Calculated properties

Ti2NbB4 (Immm), (100) surface, 7.6 Å film
functional: r²SCAN
average distance from each atom to its closest neighbor: 2.004 Å
height difference between the highest and lowest nuclei in the film: 6.204 Å
shortest nearest-neighbor distance: 1.721 Å

Al<sub>3</sub>InN<sub>2</sub>P<sub>2</sub> (P3m1), (11-20)-oriented surface, 3.5 Å thick
functional: GGA-PBEsol
average distance from each atom to its closest neighbor: 1.956 Å
height difference between the highest and lowest nuclei in the film: 3.071 Å
shortest nearest-neighbor distance: 1.781 Å

EuC<sub>2</sub> (I4/mmm), (100)-oriented surface, 9.5 Å thick
functional: GGA-PBEsol
average distance from each atom to its closest neighbor: 1.709 Å
height difference between the highest and lowest nuclei in the film: 7.668 Å
shortest nearest-neighbor distance: 1.267 Å

SnNi<sub>6</sub>Te<sub>2</sub> (I4mm), (100)-oriented surface, 5.6 Å thick
functional: r²SCAN
average distance from each atom to its closest neighbor: 2.464 Å
height difference between the highest and lowest nuclei in the film: 4.574 Å
shortest nearest-neighbor distance: 2.345 Å

FeCo3Ni3 (R3m), (11-20) surface, 6.1 Å film
functional: GGA-PBEsol
average distance from each atom to its closest neighbor: 2.357 Å
height difference between the highest and lowest nuclei in the film: 4.943 Å
shortest nearest-neighbor distance: 2.312 Å

MnCoS<sub>3</sub> (P2<sub>1</sub>/m), (010)-oriented surface, 9.8 Å thick
functional: GGA-PBEsol
remark: doubtful
average distance from each atom to its closest neighbor: 2.156 Å
height difference between the highest and lowest nuclei in the film: 8.983 Å
shortest nearest-neighbor distance: 2.078 Å

Ni<sub>4</sub>CaSb<sub>2</sub> (P4<sub>2</sub>/mnm), (100)-oriented surface, 11.3 Å thick
functional: r²SCAN
average distance from each atom to its closest neighbor: 2.503 Å
height difference between the highest and lowest nuclei in the film: 11.34 Å
shortest nearest-neighbor distance: 2.297 Å

HfSeTe (C2/m), atomically thin sheet, number of layers: 3
functional: r²SCAN+D3(BJ)
average distance from each atom to its closest neighbor: 2.736 Å
separation of the outermost nuclei along the surface normal: 16.72 Å
average spacing between adjacent layers: 6.568 Å